{"compound": "Cs₄BiNbBr₉Cl₃", "space_group": "Cm, #8", "method": "PBE", "mean distance from Br to its nearest neighbour [Å]": 2.700, "mean distance from Cl to its nearest neighbour [Å]": 2.615}
{"compound": "Zr2Br3Cl5", "space_group": "P1", "method": "PBE+D3(BJ)", "mean distance from Br to its nearest neighbour [Å]": 2.535}